compound & symmetry & case & observed & method & remark & result \\
\hline
monoclinic Sn3S2Se4 & No. 8 & atomically thin sheet, 2L & - & HSE06@PBE & doubtful & EA 4.97 eV \\
wurtzite HgS & - & (10-10) face, 7.4 Å thick layer & bulk HgS (P3121): band gap = 2.1 eV (red form) & GGA-PBE & - & calculated lowest direct bandgap 0.659 eV \\
hexagonal LiIr & No. 187 & (11-20) face, 5.3 Å thick layer & - & DFT-LDA & - & electronic density of states near the Fermi level (within about 0.2 eV) 0.746 states/eV per atom \\
monoclinic ordered In0.8Ga0.2As0.4Sb0.6 & No. 8 & (010) face, 6.7 Å thick layer & - & GGA-PBEsol & - & surface energy 0.48 J/m^2 \\